Simulation summary

RPBE//rev-vdW-DF2 predicts that the reaction Ir(acac)(CO)2* + O* → Ir(acac)(CO)* + CO2* on Ir(100) (acac: acetylacetonate) (remark: this method puts whole depositions too far uphill) has a reaction energy E_rxn, non-interacting separate adsorbates of 0.42 eV.